compound	space group	case	theory	remark	result
BaZnAsF	P4/nmm	As monovacancy (V_{As})	HSE06 hybrid DFT	-	transition level above valence band (+2/+1) 0.01 eV; transition level below conduction band (+2/+1) 1.00 eV; transition level above valence band (+1/0) 0.99 eV; transition level below conduction band (+1/0) 0.01 eV
MgS2O7	P-1	Li on Mg's site, site 1a at 0 0 0	r2SCAN with HSE06 band edges	further charges may be stable	transition level above valence band (0/-1) 2.09 eV; transition level below conduction band (0/-1) 5.77 eV